Computed values

With WC, we obtain for CaB2O3F2 in P31m (on the lattice of SrB2O3F2) a computed smallest direct gap of 6.577 eV.
With sX-LDA, we obtain for Ca3SnSe4 in P4/mmm a computed smallest direct gap of 0.600 eV.